Computed values

When orthorhombic Zr-Fe-Cu compound Zr$_6$FeCu$_5$ (Immm, orthorhombic) (keeping the Zr$_6$FeCd$_5$ lattice) is calculated with HSE06, the calculated band gap is 0.0 eV.
When trigonal WSSe (P3m1, trigonal) (P3m1 ordering, 33% unlike pairs) is calculated with LDA (remark: doubtful: it includes the strain energy of another functional's geometry), the energy relative to the P3m1 order with 13% unlike pairs is -0.436 meV/atom.